Calculated properties

formula, symmetry, method, field gradient Vzz (Na) [×10²¹ V/m²], field gradient's asymmetry (Na), quadrupole coupling size (Na) [MHz], highest NQR line (Na) [MHz], field gradient Vzz (Mn) [×10²¹ V/m²], field gradient's asymmetry (Mn)
sodium actinium manganese oxide NaAc2MnO6, P21/c, r2SCAN+U, -0.34, 0.64, 0.856, 0.456, 1.22, 0.80